DFT results

Q: What does DFT (PBEsol) give for Sr4As [Pm-3m] (remark: without LO-TO splitting)?
A: The highest zone-center phonon is 158 cm⁻¹.

Task: estimate the PET-OMat-S (machine-learned potential) result for ScPtCoIn [F-43m] (remark: without LO-TO splitting).
Answer: highest zone-center phonon 229 cm⁻¹

Task: estimate the DFT (r2SCAN) result for NiSr2BaO4 [C2/c] (pressurized to 5 GPa) (remark: without LO-TO splitting).
Answer: highest zone-center phonon 658 cm⁻¹

Q: What does DFT (r2SCAN) give for Al3InAs2Sb2 [R3m] (pressurized to 1.5 GPa) (remark: without LO-TO splitting)?
A: The highest zone-center phonon is 376 cm⁻¹.

Task: estimate the DFT (PBEsol) result for Ti3TaN [Pm-3m] (remark: without LO-TO splitting).
Answer: highest zone-center phonon 603 cm⁻¹

Q: What does DFT (PBEsol) give for SrPb2S3 [P-3m1] (remark: without LO-TO splitting)?
A: The highest zone-center phonon is 244 cm⁻¹.

Q: What does PET-MAD-S 1.6 (machine-learned potential) give for Li5BrI4 [I4/mmm] (remark: without LO-TO splitting)?
A: The highest zone-center phonon is 314 cm⁻¹.

Q: What does hybrid DFT (HSE06) give for BaB2SiTe6 [P1] (remark: without LO-TO splitting)?
A: The highest zone-center phonon is 576 cm⁻¹.

Q: What does DFT (r2SCAN) give for Cu2Ga2SO3 [Cm] (on the lattice of Cu2In2SO3) (remark: without LO-TO splitting)?
A: The highest zone-center phonon is 647 cm⁻¹.

Task: estimate the MACE-MPA-0 (machine-learned potential) result for AlIn3SbP3 [Pmm2] (remark: without LO-TO splitting).
Answer: highest zone-center phonon 379 cm⁻¹

Task: estimate the PET-MAD-S 1.6 (machine-learned potential) result for Rh2AgSn [Fm-3m] (remark: without LO-TO splitting).
Answer: highest zone-center phonon 185 cm⁻¹

Task: estimate the hybrid DFT (HSE06) result for GaNbHfC [P-3m1] (remark: without LO-TO splitting).
Answer: highest zone-center phonon 635 cm⁻¹

Task: estimate the rVV10 result for W2Mo2Se7S [Cm] (uniaxially strained by -1.5% along [001], zero transverse strain) (remark: without LO-TO splitting).
Answer: highest zone-center phonon 388 cm⁻¹

Task: estimate the DFT (PBEsol) result for MgS2 [Pa-3] (+2% biaxial strain in the (001) plane) (remark: without LO-TO splitting).
Answer: highest zone-center phonon 483 cm⁻¹

Task: estimate the optB88-vdW result for In3PtLa [I4mm] (remark: without LO-TO splitting).
Answer: highest zone-center phonon 184 cm⁻¹

Q: What does hybrid DFT (HSE06) give for Mo2GaC MAX phase [P63/mmc] (remark: without LO-TO splitting)?
A: The highest zone-center phonon is 645 cm⁻¹.